Simulation summary

At the r2SCAN meta-GGA level, tetragonal SrYO₂I in No. 107 shows a ΔEf of -3.10 eV per atom.